Simulation summary

Task: estimate the r2SCAN+D3(BJ)+SOC result for ordered Ta0.125Nb0.875N in P-6m2.
Answer: mean atomic volume 11 A^3/atom

Q: What does r2SCAN+SOC give for a Ta dopant on a Nb site in Nb3S4 in P6_3/m (1 in 12)?
A: The N(E) within ~0.4 eV of EF is 0.414 states/eV per atom.

Task: estimate the PET-OMAD-S (machine-learned potential) result for the (11-20) surface of Y2C electride in R-3m (5.3 Å film).
Answer: specific surface energy 1.2 J m-2

Q: What does r2SCAN give for a neutral Mg interstitial in Mg14GaSn in Amm2 (32-atom cell)?
A: The largest displacement of a host atom is 2.034 Å.

Task: estimate the r2SCAN result for BeO in P42/mnm.
Answer: strong-absorption onset (α = 10 μm⁻¹) 8.803 eV, reflectivity at 589 nm 6.267 %, RI at 589 nm 1.668, extinction coefficient at 589 nm 0.000, RI at 193 nm 1.795 and extinction coefficient at 193 nm 0.000
Experiment gives BeO (hexagonal, P63mc) a refractive index of 1.719 (293 K).

Q: What does HSE06 give for a (11-20)-oriented Li4SrBi2 surface in R-3m (11.9 Å film)?
A: The specific surface energy is 0.6 J m-2.

Q: What does N12 give for Sc3MnCu2Pb3 in Amm2?
A: The N(E) within ~0.4 eV of EF is 0.663 states/eV per atom, the spin polarization near the Fermi level is -37.81 % and the largest local magnetic moment (spin contribution) is 3.323 μ_B.

Task: estimate the PBEsol result for a P dopant on a Se site (next to 1 Rh and 2 Sb) in a sheet of RhSbSe4 (1 in 24).
Answer: electron work function 5.6 eV

Task: estimate the r2SCAN result for VMnFeCo in F-43m (remark: doubtful).
Answer: formation energy -0.2 eV per atom

Task: estimate the r2SCAN result for a Rh dopant on a Pb site in galena (lead sulphide) (1 in 16) (remark: doubtful).
Answer: energy of substitution 2.5 eV

Q: What does vdW-DF-C09 give for a Zn dopant on an Al site (site 1 of 2) in ordered Ga0.25Al0.75P in Pmm2 (1 in 12) (remark: doubtful: it includes the strain energy of another functional's geometry)?
A: The energy of substitution is 1.7 eV.

Task: estimate the r2SCAN result for the (110) surface of LaPdIn4 in Cmcm (8.8 Å film).
Answer: electron work function 3.6 eV